Simulation summary

Calculations on Hf2Ir3Sn2 in R3m with r2SCAN meta-GGA yield a mean Bader basin volume (Hf) of 13.3 Å³, a mean Bader basin volume (Ir) of 22.6 Å³ and a mean Bader basin volume (Sn) of 18.5 Å³. Calculations on C22H8F8I4 in P-1, triclinic with r²SCAN+rVV10 yield a mean Bader basin volume (C) of 10.1 Å³, a mean Bader basin volume (H) of 6.6 Å³, a mean Bader basin volume (I) of 43.9 Å³ and a mean Bader basin volume (F) of 15.4 Å³. With r²SCAN+U, we obtain for Na3Cu2IrO6 in C2/m, monoclinic a mean Bader basin volume (Na) of 7.6 Å³, a mean Bader basin volume (Cu) of 9.7 Å³, a mean Bader basin volume (Ir) of 11.6 Å³ and a mean Bader basin volume (O) of 12.8 Å³. With r²SCAN+rVV10, we obtain for C13H9Cl2NO3S in P-1, triclinic a mean Bader basin volume (C) of 10.5 Å³, a mean Bader basin volume (H) of 6.0 Å³, a mean Bader basin volume (O) of 17.6 Å³, a mean Bader basin volume (N) of 13.2 Å³, a mean Bader basin volume (S) of 5.6 Å³ and a mean Bader basin volume (Cl) of 30.0 Å³. With r2SCAN meta-GGA, we obtain for Cs2Ag2PbF6 in C2/m, monoclinic a mean Bader basin volume (Cs) of 34.6 Å³, a mean Bader basin volume (Ag) of 21.9 Å³, a mean Bader basin volume (Pb) of 22.0 Å³ and a mean Bader basin volume (F) of 16.4 Å³. Calculations on Zr6InSn in P-6m2, hexagonal with r2SCAN meta-GGA yield a mean Bader basin volume (Zr) of 20.2 Å³, a mean Bader basin volume (In) of 27.6 Å³ and a mean Bader basin volume (Sn) of 29.9 Å³. Calculations on Ca2MgIn6 in P6/mmm, hexagonal with r2SCAN meta-GGA yield a mean Bader basin volume (Ca) of 15.4 Å³, a mean Bader basin volume (Mg) of 10.4 Å³ and a mean Bader basin volume (In) of 32.0 Å³. Calculations on CoAuAl2 in P4/mmm, tetragonal with r2SCAN meta-GGA yield a mean Bader basin volume (Co) of 18.5 Å³, a mean Bader basin volume (Au) of 23.7 Å³ and a mean Bader basin volume (Al) of 6.4 Å³. With r2SCAN meta-GGA, we obtain for Ti6C2N in P4_2/mnm, tetragonal a mean Bader basin volume (Ti) of 12.2 Å³, a mean Bader basin volume (C) of 15.0 Å³ and a mean Bader basin volume (N) of 12.3 Å³. Calculations on Mg3Rh3CuGa2 in P-62m, hexagonal with r2SCAN meta-GGA yield a mean Bader basin volume (Mg) of 5.3 Å³, a mean Bader basin volume (Rh) of 22.1 Å³, a mean Bader basin volume (Cu) of 18.7 Å³ and a mean Bader basin volume (Ga) of 14.9 Å³. Calculations on La2PdGa10 in I4/mmm with r2SCAN meta-GGA yield a mean Bader basin volume (La) of 23.2 Å³, a mean Bader basin volume (Pd) of 19.8 Å³ and a mean Bader basin volume (Ga) of 18.8 Å³. Calculations on Cu3Mn(PO4)4 in Pm with r²SCAN+U yield a mean Bader basin volume (Cu) of 8.3 Å³, a mean Bader basin volume (Mn) of 7.1 Å³, a mean Bader basin volume (P) of 2.8 Å³ and a mean Bader basin volume (O) of 13.4 Å³. With r2SCAN meta-GGA, we obtain for MgAg3Sn in Cmcm a mean Bader basin volume (Mg) of 6.3 Å³, a mean Bader basin volume (Ag) of 20.8 Å³ and a mean Bader basin volume (Sn) of 25.9 Å³. Calculations on YSc3Mg2 in P4/mmm, tetragonal with r2SCAN meta-GGA yield a mean Bader basin volume (Y) of 25.7 Å³, a mean Bader basin volume (Sc) of 22.4 Å³ and a mean Bader basin volume (Mg) of 28.2 Å³. Calculations on niobium arsenide (NbAs) in P-6m2, hexagonal with r2SCAN meta-GGA yield a mean Bader basin volume (Nb) of 15.2 Å³ and a mean Bader basin volume (As) of 20.0 Å³. Calculations on BaCa2Au4 in Immm, orthorhombic with r2SCAN meta-GGA yield a mean Bader basin volume (Ba) of 25.9 Å³, a mean Bader basin volume (Ca) of 14.7 Å³ and a mean Bader basin volume (Au) of 32.8 Å³. With r2SCAN meta-GGA, we obtain for Y2ScNi2 in C2/m, monoclinic a mean Bader basin volume (Y) of 19.0 Å³, a mean Bader basin volume (Sc) of 13.7 Å³ and a mean Bader basin volume (Ni) of 26.8 Å³. Calculations on LaCu2SbAs in P4/nmm with r2SCAN meta-GGA yield a mean Bader basin volume (La) of 22.4 Å³, a mean Bader basin volume (Cu) of 14.7 Å³, a mean Bader basin volume (Sb) of 28.4 Å³ and a mean Bader basin volume (As) of 21.3 Å³. With r2SCAN meta-GGA, we obtain for ordered K1.5Li0.5HfS3 in C2/m, monoclinic a mean Bader basin volume (K) of 20.3 Å³, a mean Bader basin volume (Li) of 4.0 Å³, a mean Bader basin volume (Hf) of 12.4 Å³ and a mean Bader basin volume (S) of 31.1 Å³. Calculations on Cs2NpPuSe4 in P2/m with r²SCAN+rVV10 yield a mean Bader basin volume (Cs) of 38.0 Å³, a mean Bader basin volume (Np) of 22.6 Å³, a mean Bader basin volume (Pu) of 22.2 Å³ and a mean Bader basin volume (Se) of 37.4 Å³. With r2SCAN meta-GGA, we obtain for Zr5SnSi2 in I4/mcm, tetragonal a mean Bader basin volume (Zr) of 17.3 Å³, a mean Bader basin volume (Sn) of 31.2 Å³ and a mean Bader basin volume (Si) of 22.5 Å³. Calculations on ScMoB2 in Pmc2_1, orthorhombic with r2SCAN meta-GGA yield a mean Bader basin volume (Sc) of 9.4 Å³, a mean Bader basin volume (Mo) of 15.8 Å³ and a mean Bader basin volume (B) of 10.3 Å³. With r2SCAN meta-GGA, we obtain for La3AlO6 in Cmc2_1, orthorhombic a mean Bader basin volume (La) of 18.7 Å³, a mean Bader basin volume (Al) of 3.7 Å³ and a mean Bader basin volume (O) of 15.9 Å³. With r²SCAN+rVV10, we obtain for Nb4OTe9I4 in C2/c a mean Bader basin volume (Nb) of 14.6 Å³, a mean Bader basin volume (O) of 9.7 Å³, a mean Bader basin volume (Te) of 36.2 Å³ and a mean Bader basin volume (I) of 47.1 Å³.